According to PBE+D3(BJ), a 2D sheet of bismuth telluride Bi₂Te₃ [R3̄m] (2 monolayers) has a cleavage energy of 0.46 J m-2.
According to DFT (PBE), a (112̄0)-oriented surface of indium gallium magnesium oxide InGaMgO₄ [R3m] (8.4 Å thick layer) has a VBM depth below vacuum of 5.83 eV.
At the DFT (PBE) level, Mg substituting for Na in NaH [Fm-3m] (1 in 16) (remark: doubtful: it includes the strain energy of another functional's geometry) shows an energy of substitution of 1.50 eV.
At the DFT-LDA level, a Fe dopant on an In site (Fe_In) (site 2 of 3) in As4 B1 In3 [Pm] (x_Fe = 16.7%) (remark: doubtful: the moment doesn't fit the electron count, so bands are partly filled on this k-mesh) shows a M_tot per cell of 3.569 μB and a largest on-site spin moment of 2.800 μB.
At the r2SCAN meta-GGA level, a Bi dopant on a Se site (Bi_Se) (site 3 of 5) in a sheet of S1 Se5 Sn3 (1/15 substitution) (remark: doubtful) shows a M_tot per cell of 1 μB.
At the WC level, the (100) orthorhombic MgGeN₂ surface (5.5 Å thick layer) shows a conduction band minimum below the vacuum level of 3.12 eV.
At the MACE-MPA-0 (machine-learned potential) level, a Se dopant on a S site (Se_S) in manganese sulfide MnS [R3̄m] (1/14 substitution) shows an energy of substitution of 0.44 eV.
At the DFT (PBEsol) level, Sb substituting for Mo in Ta2Mo2CN [I-4m2] (1 in 10) shows a density of electronic states g(E) within roughly 0.4 eV on either side of the Fermi level of 0.487 states/eV per atom.